Crystal; Method; Remark; Upper limit of log10 k∞ (k∞ in s⁻¹) at 200 °C; Upper limit of log10 k∞ (k∞ in s⁻¹) at 300 °C; Upper limit of log10 k∞ (k∞ in s⁻¹) at 400 °C
gas-phase reaction TiCp(OtBu)3 → TiCp(OtBu)2 + OtBu; a collision-limit estimate on PBE0-D3(BJ); not checked against measurements; -16.4; -9.9; -5.4